{"formula": "Zn2InHgAl2", "sg": "P4mm", "xc": "HSEsol+SOC", "remark": "doubtful: it includes the strain energy of another functional's geometry", "mixing enthalpy with respect to P4/nmm ZnInAl and P4/nmm ZnHgAl [meV/atom]": 1.369}
{"formula": "tetragonal SrNi₂P₂", "sg": "I4/mmm", "xc": "DFT (PBEsol)", "remark": "without LO-TO splitting", "highest optical phonon frequency at Γ [cm⁻¹]": 336}